We ran r2SCAN meta-GGA on Rb interstitial in a-Al2O3 (charge +1, mean over cells) (remark: a learned potential made the glass) and found that its Bader charge of Rb (at the start of migration) is 0.82 e, its net spin moment (at the start of migration) is 0 μB, its distance from Rb to its nearest atom (at the start of migration) is 2.61 Å and its strain energy of the glass (at the start of migration) is 0.72 eV.